DFT results

Calculations on Pt8LaCaB2 (No. 191) with r2SCAN yield a colour CIELAB (L*) of 79, a colour CIELAB (a*) of 3, a colour CIELAB (b*) of 6 and a colour CIELAB (C*) of 7.
Calculations on Sr3Pt3Sn (Cmcm) with r2SCAN yield a colour CIELAB (L*) of 74, a colour CIELAB (a*) of 2, a colour CIELAB (b*) of 8 and a colour CIELAB (C*) of 9.
With r2SCAN, we obtain for Ga3Rh2Mn (No. 123) a colour CIELAB (L*) of 75, a colour CIELAB (a*) of 3, a colour CIELAB (b*) of 0.00 and a colour CIELAB (C*) of 3.
Calculations on Al5CuHf (No. 123) with r2SCAN yield a colour CIELAB (L*) of 79, a colour CIELAB (a*) of 2, a colour CIELAB (b*) of 0.00 and a colour CIELAB (C*) of 2.